First-principles data

K2Pt4SeS5 in Cm, on the lattice of Rb2Pt4SeS5 by HSE → CBM effective mass 0.47 m₀
BaCaTaNbO6 in F-43m, +3% [001] uniaxial strain, lateral dimensions fixed by PBEsol+DMFT → largest long-lived d-shell local moment in the paramagnetic state 0.383 μ_B, maximum equal-time d-shell moment 1.583 μ_B, ratio of the quasiparticle effective mass to the band mass 1.294
RuSi in P63/mmc by GW (G0W0 from PBEsol) (remark: doubtful) → ⟨v_F⟩ 2.409 10⁵ m/s
Y3Rh2AuIn3 in P-62m by PET-OMAD-S (machine-learned potential) (remark: without LO-TO splitting) → maximum zone-center phonon frequency (no LO-TO splitting) 175 cm⁻¹
MnCoNi2 in Pmmm, +1.5% biaxial strain in the (001) plane by GGA-PBEsol → magnetic moment 0.00 μB per atom
HfGeO4 in Pmmn by LAK → theoretical min. direct gap 2.066 eV
Cs2InF5 in P4/mmm, +0.75% equibiaxial strain in (001) by GGA-PBEsol → volume per atom 23.4 Å^3/atom
Ti3Se4 in P63/m by PET-OMat-S (machine-learned potential) → volume per atom 21.8 Å^3/atom